DFT results

We ran r2SCAN meta-GGA on a free-standing (110) slab, 0.22 nm thick, of molybdenum (Mo) (Im3̄m) (1 ML, T = 300 K, I ∥ [001]) (remark: not checked against measurements; the relaxation wasn't fully converged; magnetic here, unlike the bulk, perhaps spuriously; functionals differ widely on its moments) and found that its ballistic electrical conductance per unit width with a rigid -0.2 eV shift of the Fermi level is 7.59 G₀/nm, its ballistic electrical conductance per unit width with a rigid -0.1 eV shift of the Fermi level is 7.96 G₀/nm, its ballistic electrical conductance per unit width with a rigid +0.1 eV shift of the Fermi level is 8.69 G₀/nm and its ballistic electrical conductance per unit width with a rigid +0.2 eV shift of the Fermi level is 9.02 G₀/nm.
When the reaction O-H* + HfCp2Cl2 → O-Hf(C5H5)2Cl* + HCl (HfCp2Cl2 = dichlorobis(cyclopentadienyl)hafnium) on β-Si₃N₄(0001) with 6.0 OH/nm² and 6.0 NH/nm² (surface cell area 1.50 nm², p = 10 Pa) is calculated with transition-state theory on rev-vdW-DF2//r2SCAN+rVV10 (remark: this method missed its lab check on sticking probabilities; the saddle may be that of another motion; the slab has a lower form), the base-10 logarithm of the per-site net rate in s⁻¹ at 150 °C, assuming no competing reactions is -3.9, the base-10 logarithm of the per-site net rate in s⁻¹ at 250 °C, assuming no competing reactions is -3.3, the base-10 logarithm of the per-site net rate in s⁻¹ at 350 °C, assuming no competing reactions is -3.0 and the base-10 logarithm of the per-site net rate in s⁻¹ at 450 °C, assuming no competing reactions is -2.7.
When Nb₃Te₄ (P6₃/m) (relaxed using the r2SCAN functional) is calculated with r2SCAN + Boltzmann transport with a constant mean free path (remark: this method missed its lab check; without dispersion, so weakly bound layers or chains may lie too far apart; a component's sign depends on the scattering that is assumed; so anisotropic that a polycrystal's value can lie far from the mean; numerically unsure, as it hardly conducts in one direction), the low-field ordinary Hall constant at 295 K for a field applied along the a direction (positive if hole-like) is 5.09 ×10⁻¹⁰ m³/C, the initial slope dρ_H/dB of the ordinary Hall resistivity at 295 K for B ∥ c (negative if electron-like) is 138 ×10⁻¹⁰ m³/C and the orientationally averaged weak-field ordinary Hall coefficient at 295 K is 49.5 ×10⁻¹⁰ m³/C.
When a Zn atom (bonded to 4 O; 3.43 Å from the defect) at interstitial H (charge -1; as H on metal; nearest metals Ga at 1.6 Å, Zn at 2.1 Å, Ga at 3.2 Å, Zn at 3.4 Å and In at 3.7 Å) in low-density non-crystalline InGaZnO₄ (mass density 4.75 g/cm³) is calculated with r2SCAN meta-GGA (remark: not checked against measurements; a learned potential made the glass; usually not the lowest form at this charge; without the cell's charged background, about 0.2 eV higher per unit of positive charge; with the core hole its sign may differ), the Zn 1s binding energy shift in the initial-state approximation, relative to the Zn mean in the pristine film is -0.32 eV and the initial-state ΔBE(Zn 1s) vs. the same atom without the defect is -0.08 eV.
When the band of the Si-H stretch of SiH bonded to three Si (one mode per cell) at the reacting site before the step Si-H* + HfCl4 → Si-HfCl3* + HCl on H–Si(111) (one Si–H bond per surface Si) (1.2 nm² supercell) is calculated with DFT (PBEsol), the average bond length for the stretching mode is 1.509 Å.
When a surface Ir atom (bonded to O and 9 Ir, and to Ru of the adsorbate; 1.1 Å below the adsorbate-free surface's top heavy atom; one of 3 alike) beside the adsorbed product of the step RuCp2 → Ru(C5H5)* + C5H5* on p(2×2)-O/Ir(111) (0.25 ML, fcc hollow) (0.98 nm⁻² coverage) is calculated with r2SCAN on r2SCAN+rVV10 geometries (remark: the product may have lower forms), the Bader charge on Ir in the ground state is 0.18 e, the Bader charge on Ir in the core-hole state, including the charge of the hole is 0.01 e and the range (max − min) of Ir 4f7/2 shifts over like atoms in the initial-state approximation is 0.16 eV.
When an In atom (neighbours O at 2.06, 2.10, 2.13 and 2.19 Å; nearest metal Ga at 2.78 Å; 1.98 Å from the defect) at an O vacancy (charge +1; the missing O was bonded to 1 In, 1 Ga and 2 Zn; nearest metals Ga at 1.8 Å, In at 2.0 Å, Zn at 2.6 Å, Zn at 2.8 Å and Zn at 2.9 Å) in amorphous In-Ga-Zn oxide (In:Ga:Zn = 3:1:2) is calculated with HSE06 on r2SCAN geometries (remark: not checked against measurements; a learned potential made the glass; the structure isn't a minimum in HSE06; this method's Ga and In couplings were 30 to 70% too small in two measured radicals; the isotropic part lacks core polarization; this form is never the stable one in HSE06), the A_iso(¹¹⁵In) is 906 MHz, the principal hyperfine parameter A_ii of ¹¹⁵In (smallest in magnitude) is 834 MHz, the intermediate-magnitude principal value of the ¹¹⁵In hyperfine tensor is 847 MHz and the principal hyperfine parameter A_ii of ¹¹⁵In (largest in magnitude) is 1036 MHz.
When HfCp2Me2 adsorbed on dried amorphous SiO2, with strained, exposed Si and 1.4 free OH per nm² (molecular adsorption, coverage 0.69 nm⁻²) is calculated with RPBE-D3//r2SCAN+rVV10 (remark: the same calculation in r2SCAN+rVV10 missed its lab check; one small patch, and a learned potential made the glass; the surface is metastable, as it has a lower form; at best metastable, as a reacted form is lower in r2SCAN+rVV10), the adsorption energy (negative if bound) is -1.23 eV.
We ran r2SCAN+rVV10 on an O-site vacancy at the (010)-plane 180° domain wall in Pca2₁ orthorhombic HfO₂ (with the tetragonal pattern reversed and the polar layers in register, which is locally Pbca, charge 0, defect at (0.25, 0.25, 0.25) of the non-polar parent's cell, 4-fold O site, one defect per 53 Å² of wall, wall moving with oxygen staying in its cation tetrahedron) (remark: not checked against measurements) and found that its ΔE‡ of the domain-wall step through the defect, easier direction is 2.116 eV, its barrier to the wall stepping through the defect in the less favourable direction is 2.117 eV, its largest overall uphill energy for the domain wall to get past the defect, easier of the two directions is 2.138 eV, its overall barrier to wall passage through the defect, higher-barrier direction is 2.144 eV and its domain-wall motion barrier without the defect, for the same wall area is 2.124 eV.
When a substitutional chlorine impurity at the selenium site in ordered GeSe₀.₇₅S₀.₂₅ (P1̄) (ordered alloy phase, 2i site with 3 Ge in the first coordination shell, ⟨d⟩ = 2.56 Å, atoms exchanged with pure-element reservoirs) is calculated with HSE06 hybrid DFT (remark: not checked against measurements), the defect formation energy E^f for a mid-gap Fermi level is 0.04 eV, the defect charge state q (E_F at midgap) is 1 e, the formation energy in the +1 charge state with the Fermi level at the valence band maximum is -0.69 eV and the formation energy in the -1 charge state with the Fermi level at the valence band maximum is 1.85 eV.
We ran DD-PBE0 on r2SCAN geometries on K_i in amorphous AlN (Fermi level in the centre of the gap) (remark: not checked against measurements; a learned potential made the glass) and found that its minimum-energy charge state q is 1 e.
We ran r2SCAN+rVV10//rev-vdW-DF2 on the decomposition of surface-bound CHNHC to surface-bound CHNC and hydrogen adatom on Ru(101̄1) (remark: not checked against measurements) and found that its energy of reaction with all species adsorbed separately is -0.17 eV.
When the aqueous cleavage of the B-N bond of B(OH)2-NHBH2 (a cluster model of boron nitride) by F⁻ (associative pathway, 3 additional explicit waters, etchant concentration 1 mol/L) is calculated with LC-ωPBE-D3(BJ)/SMD//B3LYP-D4 (remark: this method missed its lab check), the Gibbs free energy barrier at 25 °C (largest rise from the reactants or any preceding minimum) is 119.8 kJ mol⁻¹ and the log₁₀(k_TST/s⁻¹) per bond (25 °C, [etchant] = 1 M) is -8.2.
We ran rev-vdW-DF2 on an adatom of Se on free-standing monolayer WSe2 (2H) under 2% biaxial tension (remark: not checked against measurements) and found that its E_f(q = 0), referenced to bulk Se is 1.41 eV, its neutral-state formation energy at the W-rich chemical potential limit is 2.13 eV and its neutral-state formation energy at the Se-rich chemical potential limit is 1.41 eV.
When Ta (Im-3m) (under a constant hydrostatic pressure of 8 GPa, in shear on (112) along [-1-11], other stresses relaxed, stress and strain counted from the hydrostatic state) is calculated with RPBE, the τ_true at shear strain γ = 1.4% is 0.86 GPa, the τ_true at shear strain γ = 3.5% is 2.12 GPa, the τ_true at shear strain γ = 7% is 4.05 GPa, the τ_true at shear strain γ = 10.5% is 5.54 GPa and the τ_true at shear strain γ = 14% is 6.31 GPa.
We ran r2SCAN+rVV10 on the system of one He atom and a single unsupported 1H-WS₂ sheet without defects (remark: r2SCAN+rVV10 missed its lab check on the few such cases measured) and found that its E_TS − E_sheet − E_gas for permeation is 5.90 eV, its physical adsorption energy (negative = energetically favorable) is -0.011 eV, its ΔE (in-pore well, vs. free gas) is 5.80 eV, its through-plane migration barrier (physisorbed state → TS) is 5.91 eV and its energy barrier from the in-pore well to the highest point of the permeation path is 0.098 eV.